Simulation summary

PBEsol ΔSCF on r2SCAN+rVV10 geometries predicts that a C atom (bonded to H and 2 C; one of 2 alike) of intact adsorbed (1,5-cyclooctadiene)(ethylcyclopentadienyl)iridium on bare Ir(111) surface (adsorbed at a surface density of 0.63 × 10¹⁴ per cm²) (remark: its lab check passed, but had no case like this; partly dissociated, with a bond stretched by over 18%; a charge-transfer final state, so the main line may lie higher) has an E_B(C 1s) (E_F = 0, calibrated to one experimental line) of 283.57 eV.